Computed values

Within r2SCAN, the O_C defect in CCrMo3N3 (P3m1, No. 156) (1 of 4 replaced) is found to have a cell length a of 2.851 angstrom, a unit-cell edge length c of 11.02 angstrom, an average distance from the dopant site to its 6 nearest neighbors of 2.234 angstrom and a ΔV_atom/V_atom of 0.135 %.

Within PBE, As2Ga3P(10-10) (P63mc, No. 186) (d_slab = 6.8 Å) is found to have an ionization energy of 4.99 eV.

Within PBE+D3(BJ), Cs3CuO (P63/mmc) is found to have a V/N of 38.9 A^3/atom.

Within r²SCAN+rVV10, the neutral Si_i defect in CoPt3Si4 (Pm, No. 6) (32 atoms per supercell, pure elements as reference) (remark: doubtful: it includes the strain energy of another functional's geometry) is found to have a formation energy E_f of 2.86 eV.

C3GeSi4(010) (Cm, No. 8) (d_slab = 6.4 Å) was studied in PBEsol, where its mean nearest-neighbour (NN) spacing equals 1.895 angstrom, its geometric slab thickness excluding atomic radii equals 6.682 angstrom and its closest atom–atom distance equals 1.780 angstrom.

Na3InCo2O6 (C2/m) was studied in PET-OMat-S (machine-learned potential), where its V/N equals 10.8 A^3/atom.

AsIn3PSb(100) (Imm2, No. 44) (d_slab = 8.9 Å) was studied in PBEsol, where its computed band gap equals 0.63 eV.

Within vdW-DF-cx, a (111)-oriented film of Au3Pd (about 9 Å thick, with iron in place of the outermost gold) is found to have a work function φ of 4.52 eV.

BiSb3Se6 (Cm, No. 8) was studied in MACE-MPA-0+D3(BJ) (machine-learned potential), where its incompressibility equals 36 GPa.

A nanosheet of Ga4In2S5Se (Cm, No. 8) (2-layer) was studied in PBE+D3 (remark: doubtful), where its E_vac − E_CBM equals 4.30 eV.

Within PBE, Co4Cu5Ni2Pt (Pmm2, No. 25) is found to have a V/N of 11.9 A^3/atom.

ordered AlSb0.25As0.75 (P-43m, No. 215) was studied in HSE06, where its computed band gap equals 1.43 eV.